Q: What does PET-OMAD-S+D3(BJ) (machine-learned potential) give for Al2S2Se (space group Imm2)?
A: The mean atomic volume is 21 Å3/atom.

Q: What does r2SCAN meta-GGA give for NiPtNb2 (space group P4/mmm)?
A: The c-axis resistivity–mean free path product is 8.060 10⁻¹⁶ Ω m².

Task: estimate the HSE06 hybrid DFT result for ZnPb5Se6 (space group C2/m).
Answer: theoretical band gap 1.2 eV

Task: estimate the r2SCAN+D3(BJ) result for CrIrS (space group Cmcm).
Answer: lowest optical-branch frequency at the BZ center (negative for an imaginary mode) 125.6 cm-1

Task: estimate the MACE-MPA-0 (machine-learned potential) result for Y3LaO (space group P4/mmm).
Answer: bulk elastic modulus 60 GPa

Task: estimate the RPA@r2SCAN result for WSi2C3 (space group P3m1).
Answer: formation enthalpy 0.1 eV/atom

Q: What does SOGGA give for Al3CuSb2Te2 (space group P-4m2) (remark: doubtful)?
A: The electron band mass is 0.12 m_0.

Q: What does HSEsol give for ZrIn3 (space group I4/mmm) (+2.4% biaxial strain in the (001) plane) (remark: without LO-TO splitting)?
A: The highest Γ-point phonon frequency is 171 cm-1.